RaHfS3 [I4/mcm]
functional: r²SCAN+rVV10
magnetic moment per atom: 0.0 Bohr magnetons per atom

tetragonal barium peroxide [I4/mmm, tetragonal]
functional: DFT-r2SCAN
magnetic moment per atom: 0.0 Bohr magnetons per atom

Rb6Cu3MnTa2Se4S8 [Fddd, orthorhombic]
functional: DFT-r2SCAN
remark: the magnetic order is undecided
magnetic moment per atom: 0.0 Bohr magnetons per atom

IrPb [P6_3/mmc, hexagonal]
functional: DFT-PBEsol
magnetic moment per atom: 0.0 Bohr magnetons per atom

ordered Sc3In0.5Ga0.5 [Fm-3m, cubic]
functional: DFT-r2SCAN
magnetic moment per atom: 0.5 Bohr magnetons per atom

AsON [I2_12_12_1, orthorhombic]
functional: r²SCAN+rVV10
magnetic moment per atom: 0.0 Bohr magnetons per atom

Hg2Ti3Ta2O13 [C2/c, monoclinic]
functional: r²SCAN+U
magnetic moment per atom: 0.0 Bohr magnetons per atom

orthorhombic MgSiN2 [Pna21]
functional: DFT (LDA)
magnetic moment per atom: 0.0 Bohr magnetons per atom